ωB97M-V//r²SCAN+rVV10 with a CCSD(T) cluster correction predicts that the reaction O-SiH3* + H2O + H2O → O-SiH2(OH)* + H2 + H2O (co-reactant's ligand exchange; following O-H* + SiH3(NiPr2) → O-SiH3* + HNiPr2; the grafted Si is bonded to one O of the surface) on α-cristobalite SiO2(101) with 4.9 single silanols per nm² (1.63 nm² cell) (remark: r2SCAN+rVV10 missed its lab check on barriers; a higher saddle may lie on the way) has an Ea from the adsorbed state of 1.55 eV, a transition-state energy relative to the separated reactants of 0.27 eV and a reverse barrier from the adsorbed products of 1.99 eV.

r²SCAN+rVV10 gives the reaction SiH2* → SiH* + H* (decomposition of an adsorbed fragment; the group's H moves to a surface Si atom that is two bonds from its site) bridging the two atoms of one dimer (Si and Si) on otherwise clean silicon(001)-2×1, strained by −3.0% in-plane (in-plane supercell area 2.22 nm²) (remark: this method missed its lab check on barriers; the path was followed in a higher electronic state) a forward activation energy of 1.07 eV and a reverse activation barrier Ea(rev) of 0.94 eV.